Simulation summary

Compound  Case  Theory  Remark  Result
CH3CH2OH* dissociation to CH3CH2O* + H* at the (111) surface of rhodium  -  optB88-vdW//rev-vdW-DF2  not checked against measurements  ΔE_rxn (species adsorbed separately) -0.19 eV
surface step CH3C(CH)C(CH3)CHO* + O* → CH3C(C)C(CH3)CHO* + OH* on the (10-15) face of ruthenium  -  RPBE//rev-vdW-DF2  not checked against measurements  ΔE_rxn (species adsorbed separately) -0.41 eV
surface step CCHCHCHCC* + O* → CCCHCHCC* + OH* on the (111) face of molybdenum  -  RPBE//rev-vdW-DF2  not checked against measurements  ΔE_rxn (species adsorbed separately) 0.01 eV
SiHF3* dissociation to SiF3* + H* at the (211) surface of iridium  -  r2SCAN+rVV10//rev-vdW-DF2  not checked against measurements  ΔE_rxn (species adsorbed separately) -2.12 eV
surface step CH2CH* + O* → C2H2* + OH* on the (110) face of tungsten  -  r2SCAN+rVV10//rev-vdW-DF2  not checked against measurements  ΔE_rxn (species adsorbed separately) -0.12 eV
amorphous SiO2 film surface with an areal OH density of 4.1/nm²  reaction O-H* + hexyne → O-(hexyne·H)* (hexyne = 3-hexyne), 1.45 nm² supercell  ωB97M-V//r2SCAN+rVV10  not checked against measurements; one patch of a glass that a learned potential made; the slab has a lower form  reaction energy from the separated reactants to the adsorbed products, with the surface annealed -1.49 eV
the reaction Ti(NH2)I3* → Ti(HI)(NH)I2* on N/Ti-terminated TiN(100)  -  RPBE//rev-vdW-DF2  this method puts whole depositions too far uphill  ΔE_rxn (species adsorbed separately) 2.18 eV
reaction W(CH3)6* + H* → W(CH3)5* + CH4* on Si-terminated tetragonal WSi2(112)  -  rev-vdW-DF2  this method puts whole depositions too far uphill  ΔE_rxn (species adsorbed separately) -1.17 eV
bare Ge(100), with buckled dimers (p(2×2))  etch step (*Ge)2(*GeF)GeF → the surface without it + GeF2(g) (GeF2 leaving, with its neighbour's F; once the site has reacted with 1 F2), 1.28 nm² cell  rev-vdW-DF2//r2SCAN+rVV10  not checked against measurements; for the first to leave a perfect terrace; it's only for a move to another site  E_rxn to the adsorbed product state 1.42 eV
surface dissociation of adsorbed P2 to 2 adsorbed P atoms on the silicon-terminated (10-12) facet of TaSi2  -  RPBE//rev-vdW-DF2  not checked against measurements; the surface itself rearranges  ΔE_rxn (species adsorbed separately) -0.25 eV
amorphous HfO2 film surface with an areal OH density of 6.7/nm²  reaction PH2(tBu) → PH(tBu)* + H* (PH2(tBu) = (tert-butyl)phosphine), 1.19 nm² supercell  r2SCAN+rVV10  not checked against measurements; one patch of a glass that a learned potential made  ΔEr for forming the adsorbed products from the non-interacting reactants 0.69 eV
a-SiCN:H (39 at.% H, Si36N22C28H54)  reaction Si-N + CH3OH → Si-OCH3 + H-N of one molecule with one Si-N bond, avg. over 3 typical bond sites  rev-vdW-DF2 on r2SCAN+rVV10 geometries  the same calculation in r2SCAN+rVV10 missed its lab check on reaction energies; the glass is a bond-switching model; at some sites the attacked bond doesn't fully break  overall reaction energy from the free gas molecule and guest-free glass to the product (negative if downhill) 1.00 eV